DFT results

O solute at the Σ5 (210)[001] STGB in bcc Mo, at interstitial sites, 1.13 atoms nm⁻² of solute / r²SCAN + Landauer transport (remark: this method missed its lab check on pure metals' clean boundaries; may not be converged) / additional specific resistance due to the solute: -0.024 fΩ m² / area-specific resistance: 0.922 fΩ m² / electron reflection coefficient R (mean): 52.8 % / Landauer conductance per unit cross-sectional area: 0.5723 ×10¹⁵ S/m²
interstitial S at the asymmetric 52.2° grain boundary (3 -4 0)/(2 -11 10) (Σ75) in fcc Cu, site ranked 21 of 62 from the most stable by a learned potential, 1.04 solute atoms per nm² / PBEsol + Landauer transport (remark: the same calculation in r2SCAN missed its lab check on pure metals' clean boundaries; the solute changed the boundary's structure) / additional specific resistance due to the solute: 0.107 fΩ m² / area-specific resistance: 0.302 fΩ m² / electron reflection coefficient R (mean): 26.1 % / Landauer conductance per unit cross-sectional area: 0.8636 ×10¹⁵ S/m²